r²SCAN predicts that Cu₂STe (No. 160) (external pressure of 1.5 GPa) has a mean density of states in a window of roughly ±0.4 eV centred on EF of 0.698 states/eV per atom.
PBEsol+SOC gives Mg₅Pt₆Al (No. 71) a mean density of states in a window of roughly ±0.4 eV centred on EF of 0.235 states/eV per atom.